Task: estimate the r²SCAN+rVV10 result for bis(ethylcyclopentadienyl)ruthenium adsorbed on a full inhibitor layer of aniline (bound by aniline → C6H6N* + ½ H2; 2.7 per nm²) on bare W(110) (1.48 nm² cell) (remark: not checked against measurements).
Answer: molecular ΔE_ads (negative for binding) -1.03 eV

Q: What does rev-vdW-DF2//r²SCAN+rVV10 give for tetraisopropoxohafnium adsorbed on a full inhibitor layer of acetic acid (bound by AcOH + OH* → C2H3O2* + H2O; 6.7 per nm²) on amorphous HfO2 with 6.7 OH per nm² (1.19 nm² cell) (remark: not checked against measurements; crowded by its periodic images; one patch of a glass that a learned potential made)?
A: The molecular ΔE_ads (negative for binding) is -0.94 eV.

Q: What does r²SCAN+rVV10 give for MoO2Cl2 adsorbed on a full inhibitor layer of pyrrole (bound by pyrrole → C4H4N* + ½ H2; 3.9 per nm²), less one molecule per cell, on pristine (100) surface of TiN (1.78 nm² supercell) (remark: not checked against measurements)?
A: The molecular ΔE_ads (negative for binding) is -3.75 eV.

Task: estimate the r²SCAN+rVV10 result for tricarbonyl(trimethylenemethane)ruthenium adsorbed on a full inhibitor layer of butyltrihydroxysilane (bound by Si(nBu)(OH)3 → SiC4H11O3* + ½ H2; 5.4 per nm²) on bare Cu(111) slab (1.48 nm² supercell) (remark: not checked against measurements; the reference layer relaxed to a lower form).
Answer: molecular ΔE_ads (negative for binding) -0.37 eV

Q: What does RPBE//r²SCAN+rVV10 give for H2O adsorbed on a full inhibitor layer of 2,2,6,6-tetramethyl-3,5-heptanedione (enol) (bound by Hthd → C11H19O2* + ½ H2; 1.9 per nm²) on bare Ru(0001) slab (1.57 nm² supercell) (remark: r2SCAN+rVV10 missed its lab check on layers' densities and losses; the reference surface relaxed to a lower form)?
A: The molecular ΔE_ads (negative for binding) is -0.41 eV.

Q: What does r²SCAN+rVV10 give for bis(ethylcyclopentadienyl)ruthenium adsorbed on a full inhibitor layer of (tert-butyl)(dimethylamino)dimethylsilane (bound by SiMe2(tBu)(NMe2) + H* → SiC6H15* + C2H7N; 2.1 per nm²) on amorphous SiO2 with 4.1 OH/nm² (1.45 nm² supercell) (remark: not checked against measurements; one patch of a glass that a learned potential made; the slab has a lower form)?
A: The molecular ΔE_ads (negative for binding) is -0.81 eV.